[DFT-r2SCAN] C (carbon) in Fd3̄m, no. 227, N-vacancy pair (N_C–Vac_C), defect charge of +1 (remark: such values missed their lab check): initial-state C 1s core-level shift (CLS) in binding energy vs. pristine bulk, mean over 3 atoms 1.9 Å from the defect centre = 1.27 eV, initial-state C 1s core-level shift (CLS) in binding energy vs. pristine bulk, mean over 3 atoms 2.1 Å from the defect centre = 1.18 eV, initial-state C 1s core-level shift (CLS) in binding energy vs. pristine bulk, mean over 6 atoms 2.6 Å from the defect centre = 0.89 eV, initial-state C 1s core-level shift (CLS) in binding energy vs. pristine bulk, mean over 3 atoms 3.1 Å from the defect centre = 0.35 eV